The reaction C4H12NSi* + H2 → C4H13NSi + H* at a full inhibitor layer of bis(dimethylamino)dimethylsilane (bound by SiMe2(NMe2)2 + H* → SiC4H12N* + C2H7N; 2.1 per nm²) on amorphous SiO2 with 4.1 OH/nm² (1.45 nm² supercell) was studied in rev-vdW-DF2//r2SCAN+rVV10 (remark: r2SCAN+rVV10 missed its lab check on layers' densities and losses; one patch of a glass that a learned potential made; the slab has a lower form), where its transition-state energy relative to the adsorbed state equals 2.44 eV, its apparent activation energy relative to the separated reactants equals 2.37 eV, its reaction energy from the separated reactants to the adsorbed products equals 0.95 eV, its energy of the separated products relative to the separated reactants equals 1.59 eV and its product desorption energy equals 0.63 eV.
Mo [No. 229] (relaxed [111] tensile loading at a fixed hydrostatic pressure of 8 GPa, with the pressurized crystal as the stress and strain reference) was studied in r2SCAN, where its ΔH at tensile strain ε = 1% equals 1.4 meV per atom, its ΔH at tensile strain ε = 2.5% equals 8.3 meV per atom, its ΔH at tensile strain ε = 5% equals 31.4 meV per atom, its ΔH at tensile strain ε = 7.5% equals 66.4 meV per atom, its ΔH at tensile strain ε = 10% equals 110.9 meV per atom and its ΔH at tensile strain ε = 12.5% equals 162.1 meV per atom.
Within HSE06 on r2SCAN geometries, an In atom (bonded to 6 O; 2.91 Å from the defect) at interstitial H (charge -1; as a hydroxyl; nearest metals Ga at 2.3 Å, In at 2.4 Å, Zn at 2.7 Å, In at 2.7 Å and Zn at 2.8 Å) in non-crystalline In–Ga–Zn oxide with [In]:[Ga]:[Zn] = 2:1:2 (remark: such values missed their lab check, which had only other elements; a learned potential made the glass; it may ionize in a larger cell; metals trap two of the electrons, and in HSE06 such forms are almost never as stable as charge +1) is found to have a ¹¹⁵In quadrupole coupling C_Q (eQV_zz/h) of 124 MHz.
Within r2SCAN, an O atom (bonded to 3 In and 1 Zn; 3.07 Å from the defect) at an O vacancy holding two H (charge +2; as one H on metal and a hydroxyl; the missing O was bonded to 2 In, 1 Ga and 1 Zn; nearest metals In at 2.0 Å, In at 2.2 Å, Ga at 2.2 Å, Zn at 2.9 Å and Ga at 3.4 Å) in non-crystalline In–Ga–Zn oxide with [In]:[Ga]:[Zn] = 3:1:2 (remark: such values missed their lab check; a learned potential made the glass) is found to have an oxygen-17 quadrupolar coupling C_Q of 3.05 MHz and a η (EFG) of 0.77.
Within DD-r2SCAN, a vacancy–O defect pair (Vac_B–O_N) in BN [No. 216] (most stable geometry for each charge state) (remark: not checked against measurements) is found to have a (0/1−) thermodynamic transition level above the valence band edge of 2.62 eV, a linear pressure coefficient of ε(0/-1) − E_VBM of 4 meV/GPa and a linear pressure coefficient of E_CBM − ε(0/-1) of 0 meV/GPa.
the gas-phase reaction Al(CH3CH(CH2)CH3)Br2 → Al(CH3)Br2 + CH3CHCH2 was studied in optB88-vdW//PBE0-D3(BJ) (remark: the same calculation in ωB97M-V missed its lab check on main-group barriers), where its ΔH‡_298 (single step) equals 133.3 kJ mol⁻¹.
Within LAK on r2SCAN geometries, an O atom (bonded to 3 Ga and 1 Zn; 2.92 Å from the defect) at an O vacancy (charge 0; the missing O was bonded to 1 In and 2 Ga; nearest metals Ga at 1.3 Å, Ga at 1.7 Å, In at 2.5 Å, Ga at 3.1 Å and Ga at 3.4 Å) in amorphous In-Ga-Zn oxide (In:Ga:Zn = 1:4:1) (remark: such values missed their lab check; a learned potential made the glass) is found to have an oxygen-17 quadrupolar coupling C_Q of 2.53 MHz.
gaseous TiCpH (name: (cyclopentadienyl)hydridotitanium) was studied in ωB97M-V without VV10//ωB97X-D3(BJ) (remark: not checked against measurements), where its mean static electronic polarizability ⟨α⟩ equals 14.3 Å³.
NH3* + I* → NH2* + HI* on Si-terminated RhSi(011) (MnP-type, b < a < c) was studied in optB88-vdW//rev-vdW-DF2 (remark: the same calculation in rev-vdW-DF2 missed its lab check), where its energy barrier measured from the isolated adsorbed reactants equals 1.33 eV.
AlN(10-10) (initially clean) + 3.2 HCl(ads) per nm² (0.93 nm² surface cell) was studied in r2SCAN+rVV10, where its number of back bonds broken in the simulation cell equals 0.0.
Within RPBE//rev-vdW-DF2, transfer of one H atom from adsorbed cyclo[CH2CH2CH2CHCH] to the surface, giving cyclo[CH2CH2CHCHCH]*, on the aluminum-terminated (100) facet of RuAl is found to have an energy barrier for the surface reaction from the adsorbed initial state of 0.96 eV and an apparent activation barrier, referenced to the gas-phase reactant of 0.75 eV.
Within r2SCAN on r2SCAN+rVV10 geometries, a surface O atom (bonded to 2 Al, and to W of the adsorbate; 0.3 Å above the adsorbate-free surface's top heavy atom) beside reacted WF6 (split into F4W (on Al and O) and 2 × F (on Al)) on clean α-Al2O3(0001) surface (at a coverage of 0.73/nm²) (remark: other products may be lower) is found to have a Bader atomic charge q(O) in the electronic ground state of -1.29 e.
an antiparallel bilayer of GaSe-type AlTe on InSe in AbbA BaaB stacking (sites lettered from the bottom, anions in capitals, strained to a common lattice) was studied in rev-vdW-DF2 with spin-orbit coupling (remark: not checked against measurements), where its VBM energy at 0.15 of the way from Γ to K, with the vacuum level above the slab set to zero equals -5.344 eV, its layer 1 contribution to the VBM (layers counted from the bottom) equals 28 %, its layer 2 contribution to the VBM (layers counted from the bottom) equals 72 %, its conduction band edge at Γ with respect to the vacuum level above the slab equals -4.417 eV, its layer-resolved CBM weight (layer 1, numbered bottom to top) equals 84 % and its layer-resolved CBM weight (layer 2, numbered bottom to top) equals 16 %.
a single O2 molecule in an interstitial position in amorphous 1:5 In-Zn oxide (charge 0, as a triplet O2 molecule, with O bonded to no metal, and O bonded to Zn at 2.34 Å) was studied in r2SCAN (remark: a learned potential made the glass), where its O–O bond distance equals 1.217 Å, its ω_max of the defect (harmonic, host fixed) equals 1478 cm⁻¹ and its average net Bader charge on that O equals -0.09 e.
Within HSE06 on r2SCAN+rVV10 geometries, a rutile cell of 8 TiO2 formula units with 2 Ti replaced with Al and 1 O atom removed (epitaxial (101) film at a biaxial strain of -1%, most stable of the arrangements tested, P1 structure) (remark: not checked against measurements) is found to have a calculated energy band gap of 3.83 eV.
Substitutional Au on the Ga site in beta-Ga2O3 (Wyckoff position 4i, 6-fold coordinated by O, average bond length 2.00 Å) was studied in HSE06, where its nearest-neighbour distance dNN of Au (neighbour: O), charge +2 equals 1.98 Å, its gold displacement from the lattice site in the +2 charge state equals 0.07 Å, its nearest-neighbour distance dNN of Au (neighbour: O), charge +1 equals 1.98 Å, its gold displacement from the lattice site in the +1 charge state equals 0.07 Å, its nearest-neighbour distance dNN of Au (neighbour: O), charge 0 equals 1.98 Å and its gold displacement from the lattice site in the 0 charge state equals 0.06 Å.